ωB97M-V without VV10//ωB97X-D3(BJ) gives gaseous RuF (name: ruthenium monofluoride) (remark: not checked against measurements) an isotropic static electronic polarizability of 4.97 Å^3.
ωB97M-V without VV10//ωB97X-D3(BJ) predicts that gaseous CuCp(SMe2) (name: (cyclopentadienyl)(dimethyl sulfide)copper) (remark: not checked against measurements) has an isotropic static electronic polarizability of 18.7 Å^3.
ωB97M-V without VV10//ωB97X-D3(BJ) predicts that gaseous Zn(OAc)2 (name: bis(acetato)zinc) (remark: not checked against measurements) has an isotropic static electronic polarizability of 12.0 Å^3.
ωB97M-V without VV10//ωB97X-D3(BJ) predicts that gaseous SiCl3(OMe) (name: trichloro(methoxy)silane) (remark: not checked against measurements) has an isotropic static electronic polarizability of 11.8 Å^3.
ωB97M-V without VV10//ωB97X-D3(BJ) gives gaseous TaF4Cl (name: chlorotetrafluorotantalum) (remark: not checked against measurements) an isotropic static electronic polarizability of 8.00 Å^3.
ωB97M-V without VV10//ωB97X-D3(BJ) gives gaseous ZrCl3(NSi2H6) (name: trichloro(disilylamido)zirconium) (remark: not checked against measurements) an isotropic static electronic polarizability of 20.9 Å^3.
ωB97M-V without VV10//ωB97X-D3(BJ) gives gaseous Cr(acac)2 (name: bis(acetylacetonato)chromium) (remark: not checked against measurements) an isotropic static electronic polarizability of 25.6 Å^3.
ωB97M-V without VV10//ωB97X-D3(BJ) predicts that gaseous GaH2F (name: fluorodihydridogallium) (remark: not checked against measurements) has an isotropic static electronic polarizability of 4.33 Å^3.
ωB97M-V without VV10//ωB97X-D3(BJ) predicts that gaseous SnEtCl2 (name: dichloro(ethyl)tin) (remark: not checked against measurements) has an isotropic static electronic polarizability of 14.6 Å^3.
ωB97M-V without VV10//ωB97X-D3(BJ) predicts that gaseous InCl2 (name: indium dichloride) (remark: not checked against measurements) has an isotropic static electronic polarizability of 10.5 Å^3.
ωB97M-V without VV10//ωB97X-D3(BJ) gives gaseous Co(MeCp)2 (name: bis(methylcyclopentadienyl)cobalt) (remark: not checked against measurements) an isotropic static electronic polarizability of 22.5 Å^3.
ωB97M-V without VV10//ωB97X-D3(BJ) gives gaseous NO (name: nitric oxide) (remark: not checked against measurements) an isotropic static electronic polarizability of 1.73 Å^3.